- solution-phase reaction NH2OH + Si(OH)2(OSiH3)2 → Si(OH)2(ONH2)(OSiH3) + SiH3(OH) (solvent: water), 1 M in pure H2O, no dissociation, no explicit solvent waters: r2SCAN-D4/SMD//B3LYP-D4 (remark: checked against only a few measurements) reaction free energy at 25 °C 18.2 kJ mol⁻¹